crystal & symmetry & system & experiment & theory & remark & result \\
\hline
Pt$_5$S$_4$Se$_3$Te$_3$ & P1, No. 1 & P-for-S substitution (P$_\text{S}$) (site 4 of 4), 1 in 8 & - & v2-sregTM & - & electronic density of states near the Fermi level (within about 0.4 eV) 0.236 states/eV per atom \\
PtNiZn3 & C2/c & - & - & r2SCAN meta-GGA & - & shortest interatomic distance 2.568 Å \\
Ca$_8$As$_5$P & I-4, No. 82 & Ge-for-As substitution (Ge$_\text{As}$) (site 1 of 2), 1 in 10 & - & HSE06 hybrid DFT & - & electronic density of states near the Fermi level (within about 0.4 eV) 0.294 states/eV per atom \\
Ba$_2$CdBi$_2$ intermetallic & Cmc2$_1$, No. 36 & neutral missing Ba atom (v$_\text{Ba}$) (7-fold site), 30-atom cell, from the pure elements & - & r2SCAN meta-GGA & - & defect formation energy 4.04 eV \\
copper germanium sulphide & Fdd2, No. 43 & - & Cu2GeS3 (tetragonal): density 4.46 g/cm³ (experimental, not X-ray) & r2SCAN meta-GGA & - & a 7.462 Å; b 22.41 Å; cell parameter along the c axis 10.48 Å; theoretical density 4.484 g/cm3; average nearest-neighbor distance ⟨d$_{NN}$⟩ 2.247 Å; shortest interatomic distance 2.204 Å \\
In$_3$Al$_2$P$_3$Sb$_2$(11-20) surface & R3m, No. 160 & 6.3 Å film & - & HSEsol & - & VBM depth below vacuum 5.45 eV \\
cesium chromium telluride Cs$_4$CrTe$_4$ & I-42m, No. 121 & (110) surface, 21.2 Å film & - & BEEF-vdW & - & total magnetic moment per atom 0.22 Bohr magnetons per atom \\
barium lanthanum tin oxide BaLa$_2$SnO$_6$ & P2$_1$/c, No. 14 & (001) surface, 17.4 Å film & - & HSE06 hybrid DFT & - & EA 0.85 eV \\
CrSeI & P21/m & sheet, 2 layers & - & rVV10 & doubtful & electron band mass 0.48 mₑ \\
titanium chromium silicide TiCr$_5$Si$_2$ & P-4m2, No. 115 & - & - & MACE-MPA-0 (machine-learned potential) & - & v$_t$ (polycrystal) 4.396 km s⁻¹; Debye temperature from elastic constants 636.1 K \\
strontium hafnium zirconium oxide Sr$_4$Hf$_3$ZrO$_{12}$ & P-1, No. 2 & As-for-O substitution (As$_\text{O}$) (site 6 of 6), 1 in 24 & - & r2SCAN50 & - & theoretical E$_{LUMO}$ − E$_{HOMO}$ 4.279 eV; net magnetic moment of the simulation cell (spin only) 1 μ_B; maximum atom-resolved spin moment 0.474 μ_B \\
V$_{12}$Ir$_3$Rh intermetallic & Fm-3, No. 202 & - & - & MACE-MPA-0 (machine-learned potential) & - & bulk elastic modulus 215 GPa \\
MgMnRhPt intermetallic & F-43m, No. 216 & (110) surface, 4.3 Å film & - & DFT-LDA & - & work function φ 4.52 eV \\
CaAg$_2$TeSe$_4$ & Imma, No. 74 & - & - & r2SCAN meta-GGA & - & a 8.059 Å; b 8.169 Å; cell parameter along the c axis 11.62 Å \\
Sr$_4$RhAg intermetallic & - & (010)-oriented film, about 14 Å thick (on the ordered crystal's own axes), with Ca for the outermost Sr & - & GGA-PBEsol & - & work function φ 2.83 eV \\
actinium thallium iodide AcTlI & - & neutral missing I atom (v$_\text{I}$) in a sheet, 24-atom cell, from the pure elements & - & PET-OMat-S (machine-learned potential) & - & defect formation energy 3.11 eV \\
scandium niobium oxide Sc$_6$NbO$_{12}$ & R-3, No. 148 & - & - & HSE06 hybrid DFT & - & electronic density of states near the Fermi level (within about 0.4 eV) 0.453 states/eV per atom \\
Sr2ScSbO6 & P21/c & (010) surface, 11.4 Å film & - & HSE12s & - & EA 3.04 eV \\
calcium magnesium phosphide CaMg$_5$P$_4$ & P-3m1, No. 164 & (11-20) surface, 4.2 Å film & - & HSE06 hybrid DFT & - & surface energy per unit area 0.85 J m-2 \\
Ta$_{10}$Nb intermetallic & - & (001)-oriented film, about 7 Å thick ({510} on the underlying cubic axes), with V for the outermost Ta & - & GGA-PBEsol & - & electronic density of states near the Fermi level (within about 0.2 eV) 1.118 states/eV per atom \\
K$_2$AgAuZrTe$_4$ & C222, No. 21 & - & - & HSE06 hybrid DFT & - & average volume per atom 34.0 Å^3/atom \\
GaAl$_6$PAs$_6$ & R3m, No. 160 & neutral missing Al atom (v$_\text{Al}$) (site 3 of 6), 42-atom cell & - & HSE06 hybrid DFT & - & theoretical largest spacing between adjacent energy levels near the Fermi level 0.983 eV; theoretical E$_{LUMO}$ − E$_{HOMO}$ 0.000 eV \\
WCr$_4$Ga intermetallic & F-43m, No. 216 & Sb-for-Cr substitution (Sb$_\text{Cr}$), 1 in 16 & - & rev-vdW-DF2 & doubtful: it includes the strain energy of another functional's geometry & substitutional energy 2.11 eV \\
TiV$_3$Pd$_8$ intermetallic & C2/m, No. 12 & - & - & GGA-PBEsol & doubtful: it relaxed to a cell whose proportions differ from the given one's by over 8% & electronic density of states near the Fermi level (within about 0.4 eV) 0.817 states/eV per atom; highest Γ-point phonon frequency of the simulation cell 250.0 cm-1; excess enthalpy over a mechanical mixture of Immm VPd$_2$ and Immm TiPd$_2$ 0.509 meV per atom \\